First-principles data

Formula & Symmetry & Case & Functional & Remark & Surface energy [J/m²] \\
\hline
InGa4AlSb6 & Cm, monoclinic & (010) slab, 13.1 Å slab & DFT-r2SCAN & - & 0.45 \\
Hf4NbN4 & I4/m & (001) surface, 9.1 Å film & HSEsol & doubtful: it includes the strain energy of another functional's geometry & 1.91 \\
CoPtZn2 & Fm-3m, cubic & (110) slab, 10.4 Å slab & DFT-PBEsol & doubtful & 1.80 \\
KTlAu2Te2 & P-3m1, trigonal & (11-20) slab, 7.0 Å slab & DFT-r2SCAN & - & 0.24 \\
TiTaNbRh & P4mm, tetragonal & (110) slab, 4.5 Å slab & PET-OMat-S (machine-learned potential) & - & 2.02 \\
BaRh2Zn & R-3m, rhombohedral & (11-20) slab, 4.4 Å slab & DFT-r2SCAN & - & 1.14 \\
Bi3GaO6 & P21/c, monoclinic & (001) slab, 12.2 Å slab & DFT (LDA) & doubtful: it includes the strain energy of another functional's geometry & 1.12 \\
Ca6PdBi2 & P-62m, hexagonal & (10-10) slab, 14.5 Å slab & DFT-PBEsol & - & 0.57 \\